First-principles data

We ran r²SCAN on an O vacancy with added H and OH near the interface of SiO2 on Si(001) (model 3) (1.8 Å from interface 1 on the amorphous SiO₂ side) (remark: one site in one model; a lower structure may be missing; its depth differs with its charge; not checked against measurements) and found that its passivation ΔE referenced to molecular H₂ and O₂, midgap Fermi level of Si, negative if exothermic is -4.28 eV and its passivation reaction energy (negative if exothermic) from H2O (Fermi level at mid-gap of Si) is -1.79 eV.